4H-CSi, Tc_{Si}, 4H polytype, charge 0, spin 1/2, on the quasi-cubic site of Si, about C1 symmetry, nucleus: Si with 4 C at 1.87 to 1.89 Å, 3.1 Å from the atom with the most spin
functional: DD-PBE0 on HSE06 geometries
remark: the isotropic part lacks core polarization
A_iso(²⁹Si): -18.5 MHz
axial component b of the ²⁹Si hyperfine tensor (A∥ = a + 2b): -1.95 MHz

c-Si, Se_{Si}-Sn_{Si}, charge +1, spin 1/2, about C3v symmetry, nucleus: Si with 4 Si at 2.35 to 2.36 Å, 8.15 Å from the atom with the most spin, mean of 3 alike
functional: HSE
remark: probably depends on the cell's size; the isotropic part lacks core polarization
A_iso(²⁹Si): -9.17 MHz
axial component b of the ²⁹Si hyperfine tensor (A∥ = a + 2b): -0.20 MHz